Ca2InSbO6 (P21/c), holes
functional: r²SCAN with spin–orbit coupling
remark: The holes are so heavy that they may hop rather than move in bands, which the calculation assumes
Seebeck coefficient α for a doping density of 1e+18/cm³ at 900 K: 862 μV K⁻¹
Seebeck coefficient α for a doping density of 1e+19/cm³ at 900 K: 663 μV K⁻¹
Seebeck coefficient α for a doping density of 1e+20/cm³ at 900 K: 465 μV K⁻¹
Seebeck coefficient α for a doping density of 1e+21/cm³ at 900 K: 268 μV K⁻¹

NaTbSe2 (R-3m), electrons
functional: HSE
Seebeck coefficient α for a doping density of 1e+18/cm³ at 900 K: -664 μV K⁻¹
Seebeck coefficient α for a doping density of 1e+19/cm³ at 900 K: -466 μV K⁻¹
Seebeck coefficient α for a doping density of 1e+20/cm³ at 900 K: -272 μV K⁻¹
Seebeck coefficient α for a doping density of 1e+21/cm³ at 900 K: -108 μV K⁻¹

Mg4Se3S (R3m, No. 160), hole-type charge carriers
functional: HSE06 with spin–orbit coupling
Seebeck coefficient α for a doping density of 1e+18/cm³ at 900 K: 722 μV K⁻¹
Seebeck coefficient α for a doping density of 1e+19/cm³ at 900 K: 524 μV K⁻¹
Seebeck coefficient α for a doping density of 1e+20/cm³ at 900 K: 333 μV K⁻¹
Seebeck coefficient α for a doping density of 1e+21/cm³ at 900 K: 175 μV K⁻¹

TeO2 (P-1), holes
functional: r²SCAN with spin–orbit coupling
Seebeck coefficient α for a doping density of 1e+18/cm³ at 900 K: 786 μV K⁻¹
Seebeck coefficient α for a doping density of 1e+19/cm³ at 900 K: 587 μV K⁻¹
Seebeck coefficient α for a doping density of 1e+20/cm³ at 900 K: 388 μV K⁻¹
Seebeck coefficient α for a doping density of 1e+21/cm³ at 900 K: 186 μV K⁻¹

Ag2HgGeSe2S2 (Fmm2), holes
functional: r²SCAN with spin–orbit coupling
remark: The undoped crystal's own electrons and holes change the coefficient by 10 μV/K or more up to 10¹⁸ per cm³ at 300 K, up to 10¹⁹ at 600 K and up to 10²⁰ at 900 K, and the second set's often at heavier doping and lower temperature too. Those values, of which some even have their sign reversed, hang on the gap, and on giving electrons and holes the same relaxation time. r2SCAN usually makes a gap too narrow. HSE06 gives these bands a gap of 0.82 eV
Seebeck coefficient α for a doping density of 1e+18/cm³ at 900 K: -88 μV K⁻¹
Seebeck coefficient α for a doping density of 1e+19/cm³ at 900 K: -13 μV K⁻¹
Seebeck coefficient α for a doping density of 1e+20/cm³ at 900 K: 303 μV K⁻¹
Seebeck coefficient α for a doping density of 1e+21/cm³ at 900 K: 166 μV K⁻¹

Sn2BaO3 (C2/c, No. 15), hole-type charge carriers
functional: HSE06 with spin–orbit coupling
Seebeck coefficient α for a doping density of 1e+18/cm³ at 900 K: 660 μV K⁻¹
Seebeck coefficient α for a doping density of 1e+19/cm³ at 900 K: 462 μV K⁻¹
Seebeck coefficient α for a doping density of 1e+20/cm³ at 900 K: 265 μV K⁻¹
Seebeck coefficient α for a doping density of 1e+21/cm³ at 900 K: 91 μV K⁻¹

TlClO4 (Pnma), electrons
functional: r²SCAN with spin–orbit coupling
Seebeck coefficient α for a doping density of 1e+18/cm³ at 900 K: -719 μV K⁻¹
Seebeck coefficient α for a doping density of 1e+19/cm³ at 900 K: -521 μV K⁻¹
Seebeck coefficient α for a doping density of 1e+20/cm³ at 900 K: -325 μV K⁻¹
Seebeck coefficient α for a doping density of 1e+21/cm³ at 900 K: -140 μV K⁻¹

Bi3ScS6 (P21/m), holes
functional: r²SCAN with spin–orbit coupling
remark: The undoped crystal's own electrons and holes change the coefficient by 10 μV/K or more up to 10¹⁹ per cm³ at 900 K, and the second set's often at heavier doping and lower temperature too. Those values hang on the gap, and on giving electrons and holes the same relaxation time. r2SCAN usually makes a gap too narrow. HSE06 gives these bands a gap of 1.07 eV
Seebeck coefficient α for a doping density of 1e+18/cm³ at 900 K: 73 μV K⁻¹
Seebeck coefficient α for a doping density of 1e+19/cm³ at 900 K: 431 μV K⁻¹
Seebeck coefficient α for a doping density of 1e+20/cm³ at 900 K: 272 μV K⁻¹
Seebeck coefficient α for a doping density of 1e+21/cm³ at 900 K: 115 μV K⁻¹